rev-vdW-DF2 gives a freestanding sheet of 3R-tungsten disulfide (2-layer) a cleaving energy of 0.42 J/m2. PBE+D3(BJ) predicts that a sheet of In2SeS in P3m1 (3 layers) has a cleaving energy of 0.30 J/m2. r2SCAN+D3(BJ) predicts that a freestanding sheet of rhombohedral gallium(II) sulfide (GaS) in R-3m (3-layer) has a cleaving energy of 0.27 J/m2. PET-MAD-S 1.6+D3(BJ) (machine-learned potential) predicts that a freestanding sheet of orthorhombic Sn2NBr in Pmn21 (number of layers: 1) has a cleaving energy of 0.33 J/m2. PBE+D3(BJ) gives a freestanding sheet of monoclinic WMoSSe3 in Cm (number of layers: 1) a cleaving energy of 0.54 J/m2. rev-vdW-DF2 gives a sheet of BN in Fmm2 (1 layer) a cleaving energy of 0.33 J/m2. rev-vdW-DF2 predicts that a sheet of NiPtO4 in P2/m (1 layer) has a cleaving energy of 0.33 J/m2. DFT-LDA predicts that a freestanding sheet of orthorhombic B3P2N in Cmcm (number of layers: 1) has a cleaving energy of 0.21 J/m2. PET-MAD-S 1.6+D3(BJ) (machine-learned potential) gives a freestanding sheet of CdCl2-type cadmium bromide (number of layers: 1) a cleaving energy of 0.24 J/m2. rev-vdW-DF2 predicts that a sheet of SnBiSbTe4 in R3m (2 layers) has a cleaving energy of 0.38 J/m2. PET-OMat-S+D3(BJ) (machine-learned potential) predicts that a freestanding sheet of trigonal MoSeTe in P3m1 (number of layers: 1) has a cleaving energy of 0.58 J/m2. PET-OMat-S+D3(BJ) (machine-learned potential) predicts that a freestanding sheet of berndtite (tin disulfide) in P-3m1 (3-layer) has a cleaving energy of 0.33 J/m2.